DFT results

1. Hf4CN3 (P-3m1): r2SCAN+SOC DOS within ~0.2 eV of EF 0.229 states/eV per atom
2. BaCuGa2 (No. 63), (001) slab, d_slab = 10.6 Å: GGA-PBEsol (remark: doubtful) DOS within ~0.2 eV of EF 0.591 states/eV per atom
3. RhMn3Te8 (R-3m), sheet, 1 layer: r2SCAN meta-GGA DOS within ~0.2 eV of EF 0.295 states/eV per atom, largest on-site spin moment 3.530 μB
4. RuB (No. 194), (10-10) slab, d_slab = 7.4 Å: r2SCAN meta-GGA DOS within ~0.2 eV of EF 0.447 states/eV per atom
5. Ti2Rh (I4/mmm), (001) surface, 4.8 Å film: r2SCAN+D3(BJ)-ATM DOS within ~0.2 eV of EF 1.581 states/eV per atom
6. Nb2Mn3Al (No. 194), (10-10) slab, d_slab = 12.5 Å: HSE06 hybrid DFT DOS within ~0.2 eV of EF 0.536 states/eV per atom, spin polarisation of the electronic states near the Fermi level -16.49 %, largest on-site spin moment 4.030 μB
7. Ni3GaTe2 (No. 194), free-standing 2D crystal, 1 ML: HSE06+D3(BJ) DOS within ~0.2 eV of EF 0.398 states/eV per atom
8. LaAuGaAl2 (No. 44), (100) slab, d_slab = 6.5 Å: WC (remark: doubtful) DOS within ~0.2 eV of EF 0.526 states/eV per atom
9. Hf2ZnC (No. 63), (001) slab, d_slab = 6.7 Å: r2SCAN+SOC DOS within ~0.2 eV of EF 0.447 states/eV per atom
10. MnAgZn (No. 129), (110) slab, d_slab = 7.9 Å: optPBE-vdW DOS within ~0.2 eV of EF 0.813 states/eV per atom
11. Sc2PtSn (No. 123), (110) slab, d_slab = 6.9 Å: vdW-DF DOS within ~0.2 eV of EF 0.580 states/eV per atom
12. Sc2RuSn (No. 123): r2SCAN+SOC (remark: doubtful) DOS within ~0.2 eV of EF 0.298 states/eV per atom
13. MgPt2Al (No. 139): vdW-DF-cx DOS within ~0.2 eV of EF 0.278 states/eV per atom, average Fermi velocity 8.864 10⁵ m/s
14. ZrSnS2Te2 (Pm), sheet, 1 layer: HSEsol DOS within ~0.2 eV of EF 0.224 states/eV per atom
15. PtCuGa4 (No. 123): r2SCAN+SOC DOS within ~0.2 eV of EF 0.311 states/eV per atom
16. ScPtAgIn (No. 216), (110) slab, d_slab = 9.3 Å: GGA-PBEsol (remark: doubtful) DOS within ~0.2 eV of EF 0.554 states/eV per atom
17. SrIrSi (No. 129): GGA-PBEsol DOS within ~0.2 eV of EF 0.497 states/eV per atom, Hill-averaged shear modulus GH 38.59 GPa, modulus of elasticity (Hill average) 89.48 GPa, elastic stiffness coefficient c11 173.6 GPa, elastic stiffness coefficient c12 57.38 GPa, elastic stiffness coefficient c13 19.80 GPa
18. NiGe (No. 129), (001) slab, d_slab = 9.6 Å: GGA-PBEsol (remark: doubtful) DOS within ~0.2 eV of EF 0.615 states/eV per atom
19. Sc2HfCu (No. 123): r2SCAN+SOC DOS within ~0.2 eV of EF 1.008 states/eV per atom, average Fermi velocity 2.618 10⁵ m/s
20. Au5Cu3 (No. 123), (110) slab, d_slab = 6.0 Å: r2SCAN meta-GGA (remark: doubtful) DOS within ~0.2 eV of EF 0.319 states/eV per atom
21. Zr8Bi (No. 139), (001) slab, d_slab = 8.4 Å: GGA-PBEsol DOS within ~0.2 eV of EF 1.572 states/eV per atom
22. BaMg2Ag2Ga2 (R-3m), (10-11) surface, 11.6 Å film: r2SCAN+SOC (remark: doubtful) DOS within ~0.2 eV of EF 0.412 states/eV per atom
23. LaNiGe3 (I4mm): DFT-LDA DOS within ~0.2 eV of EF 0.251 states/eV per atom
24. Mg3Gd2Ni2 (Cmmm): HISS DOS within ~0.2 eV of EF 0.429 states/eV per atom, spin polarisation of the electronic states near the Fermi level 7.58 %, largest on-site spin moment 7.159 μB